r²SCAN predicts that a neutral vacant copper site (6-fold site) in LaCu5 in F-43m (24-atom cell, La-rich) has a formation enthalpy of 0.5 eV.
MS1 gives a neutral Sb vacancy (site 1 of 5) in In2Al4PSb5 in P1 (24-atom cell, from the pure elements) (remark: doubtful: it includes the strain energy of another functional's geometry) a formation enthalpy of 3.3 eV.
PET-OMat-S (machine-learned potential) gives neutral hydrogen in an interstitial position in SnGe6Si9 in Pm (32-atom cell, from the pure elements) a formation enthalpy of 1.1 eV.
PET-OMat-S (machine-learned potential) gives a neutral vacant gold site in Rh2AuIn in P4/mmm (32-atom cell, from the pure elements) a formation enthalpy of 1.7 eV.
r2SCAN+rVV10 predicts that a neutral vanadium-on-manganese antisite defect in Mn2V2O7 in P-1 (66-atom cell, from the pure elements) (remark: doubtful: it includes the strain energy of another functional's geometry) has a formation enthalpy of -0.7 eV.
GGA-PBEsol predicts that a neutral gold interstitial in CoAuIn3 in P3m1 (30-atom cell, from the pure elements) has a formation enthalpy of 1.1 eV.
r2SCAN+SOC gives a neutral platinum-on-rhodium antisite defect in Rh2PtIn in P4/mmm (32-atom cell, from the pure elements) a formation enthalpy of -0.2 eV.
optB86b-vdW gives a neutral Bi-on-Ni antisite (12-fold site) in Ni5GaBi in P4/mmm (28-atom cell, from the pure elements) (remark: doubtful: it includes the strain energy of another functional's geometry) a formation enthalpy of 3.6 eV.
r²SCAN gives a neutral Sn vacancy (site 1 of 2) in SnSi5 in P3m1 (36-atom cell, Sn-rich) a formation enthalpy of 1.9 eV.
r²SCAN predicts that a neutral vacant gold site (site 4 of 4) in Au9AgIn2 in P4/mmm (24-atom cell, from the pure elements) has a formation enthalpy of 0.4 eV.
r2SCAN+D3(BJ) predicts that a neutral vacant sulfur site (site 1 of 3) in TiPtS3Se in Cm (36-atom cell, from the pure elements) has a formation enthalpy of 1.6 eV.
PET-OMat-S (machine-learned potential) predicts that a neutral vacant nickel site (site 3 of 3) in Y4Ni3Bi8 in P-4m2 (30-atom cell, from the pure elements) has a formation enthalpy of 0.4 eV.
GGA-PBEsol gives a neutral vacant copper site in Ag2CuSn in P4/mmm (32-atom cell, from the pure elements) a formation enthalpy of 0.1 eV.
GGA-PBEsol predicts that a neutral P-on-S antisite (site 5 of 6) in NaYP2S6 in P-1 (40-atom cell, from the pure elements) has a formation enthalpy of 2.2 eV.
AM05 gives a neutral iron-on-germanium antisite defect in Mn4FeGe3 in P-31m (32-atom cell, from the pure elements) (remark: doubtful: it includes the strain energy of another functional's geometry) a formation enthalpy of 1.5 eV.
WC gives a neutral P vacancy (site 2 of 4) in GaAl5P6 in R3 (48-atom cell, from the pure elements) (remark: doubtful: it includes the strain energy of another functional's geometry) a formation enthalpy of 4.2 eV.
MACE-MPA-0 (machine-learned potential) predicts that a neutral La vacancy in antiperovskite La3InO in Pm-3m (40-atom cell, from the pure elements) has a formation enthalpy of 1.3 eV.
HSE gives a neutral vacant cesium site in CsKCdSn in Amm2 (32-atom cell, from the pure elements) (remark: doubtful: it includes the strain energy of another functional's geometry) a formation enthalpy of 1.1 eV.
r2SCAN+SOC gives a neutral F vacancy (site 2 of 3) in FrAgF5 in C2/m (28-atom cell, from the pure elements) (remark: doubtful: it includes the strain energy of another functional's geometry) a formation enthalpy of 1.5 eV.
HSE06+D3(BJ) gives a neutral vacant zirconium site (next to 6 Se) in Zr3Se2Te4 in P-3m1 (36-atom cell, from the pure elements) (remark: doubtful: it includes the strain energy of another functional's geometry) a formation enthalpy of 8.6 eV.
r²SCAN gives a neutral Ti vacancy in LaTiSb2 in P4/nmm (32-atom cell, from the pure elements) a formation enthalpy of 1.3 eV.
GAM gives a neutral Ge vacancy in Sr3Ga3Ge2TaO14 in P321 (46-atom cell, from the pure elements) (remark: doubtful: it includes the strain energy of another functional's geometry) a formation enthalpy of 10.1 eV.
r2SCAN+D3(BJ) gives a neutral selenium-on-tellurium antisite defect (site 1 of 2) in La8Bi3Te4Se in R-3m (32-atom cell, from the pure elements) a formation enthalpy of -0.4 eV.
DFT-LDA predicts that a neutral rhodium-on-nickel antisite defect in TaRhNi4 in F-43m (24-atom cell, from the pure elements) has a formation enthalpy of 0.6 eV.